First-principles data

Zn₅STe₄ in R3m by MACE-MPA-0 (machine-learned potential) -> frequency of the lowest Γ-point optical mode (negative values denote imaginary frequencies) 29.80 1/cm
Ba₂AuSb in Fm3̄m by GAM -> frequency of the lowest Γ-point optical mode (negative values denote imaginary frequencies) 45.50 1/cm
Sc2ZrN3 in Immm by DFT-PBEsol -> frequency of the lowest Γ-point optical mode (negative values denote imaginary frequencies) 217.6 1/cm
In₄Al₂NAs₅ in Pm by DFT-PBEsol -> frequency of the lowest Γ-point optical mode (negative values denote imaginary frequencies) 37.97 1/cm
MgIn₂SnAs₄ in I4̄2m, +1.5% biaxial strain in the (001) plane, other dimensions held by DFT (r2SCAN) -> frequency of the lowest Γ-point optical mode (negative values denote imaginary frequencies) 63.96 1/cm
Zr₂TiPd₂In₃ in Amm2 by PET-OMat-S (machine-learned potential) -> frequency of the lowest Γ-point optical mode (negative values denote imaginary frequencies) 74.78 1/cm
magnesium carbodiimide in R3̄m, -3% uniaxial strain along [11-20] by DFT (r2SCAN) -> frequency of the lowest Γ-point optical mode (negative values denote imaginary frequencies) 259.5 1/cm, mean phonon thermal conductivity κph at a temperature of 300 K 30.09 W m-1 K-1, 300 K lattice thermal conductivity (LTC) transverse to the c axis 28.82 W m-1 K-1, average κL at 300 K (isotopically pure) 31.25 W m-1 K-1
Lu₃Ni₂Au in P4/mmm by DFT-PBEsol -> frequency of the lowest Γ-point optical mode (negative values denote imaginary frequencies) 49.37 1/cm